With r2SCAN+rVV10, calibrated, we obtain for P2S6Sn2 in P21/c, monoclinic an isomer shift δ(¹¹⁹Sn) of 3.90 mm/s. Calculations on Sn4Zr5 in P63/mcm, hexagonal (element: Sn) with r2SCAN+rVV10, calibrated yield an isomer shift δ(¹¹⁹Sn) of 1.75 mm/s. With r2SCAN+rVV10, calibrated, we obtain for Ca3Ni2Sn7 in Cmmm, orthorhombic (element: Sn) an isomer shift δ(¹¹⁹Sn) of 2.14 mm/s. With r2SCAN+rVV10, calibrated, we obtain for Sr2Ir2Sn in C2/c (element: Sn) an isomer shift δ(¹¹⁹Sn) of 1.70 mm/s.